Calculated properties

According to ωB97X-D3(BJ), the transition state of the gas-phase protolysis RhCl(CO)2 + CH3CH2OH → Rh(CH3CH2O)(CO)2 + HCl (singlet path) has a forming H–Cl bond length of 1.53 Å and a Mayer bond order (MBO) of the H–Cl bond being formed of 0.57.
At the ωB97X-D3(BJ) level, the product complex of the gas-phase protolysis RhCl2I + HI → RhClI2 + HCl (triplet) shows a H-Cl bond distance (bond that forms during the reaction) of 1.30 Å and a H-Cl MBO (bond formed on reaction) of 0.90.
At the ωB97X-D3(BJ) level, the reactant complex of the gas-phase protolysis YCl3 + N2H4 → Y(NH2NH)Cl2 + HCl (singlet) shows a H-Cl bond distance (bond that forms during the reaction) of 2.79 Å and a H-Cl MBO (bond formed on reaction) of 0.03.
At the ωB97X-D3(BJ) level, the reactant complex of the gas-phase protolysis IrCl3 + CH3CH(CH3)OH → Ir(CH3CH(CH3)O)Cl2 + HCl (triplet) shows a H-Cl bond distance (bond that forms during the reaction) of 2.49 Å and a H-Cl MBO (bond formed on reaction) of 0.06.
At the ωB97X-D3(BJ) level, the reactant-side complex (gas-phase protolysis, Ti(OH)Cl3 + H2O → Ti(OH)2Cl2 + HCl) (singlet state) shows a H-Cl bond distance (bond that forms during the reaction) of 2.55 Å and a H-Cl MBO (bond formed on reaction) of 0.03.
At the ωB97X-D3(BJ) level, the protolysis transition state (HfCl4 + (CH3)3CNH2 → Hf((CH3)3CNH)Cl3 + HCl, gas phase) (on the S = 0 spin surface) shows a forming H–Cl bond length of 1.31 Å and a Mayer bond order (MBO) of the H–Cl bond being formed of 0.88.
At the ωB97X-D3(BJ) level, the reactant-side complex (gas-phase protolysis, Ti(CH3)Cl3 + CH3OH → Ti(CH3O)(CH3)Cl2 + HCl) (singlet state) shows a H-Cl bond distance (bond that forms during the reaction) of 2.47 Å and a H-Cl MBO (bond formed on reaction) of 0.04.
At the ωB97X-D3(BJ) level, the product complex (PC) for NiCl2 + HI → NiClI + HCl (protolysis, gas phase) (triplet state) shows a H-Cl bond distance (bond that forms during the reaction) of 1.29 Å and a H-Cl MBO (bond formed on reaction) of 0.93.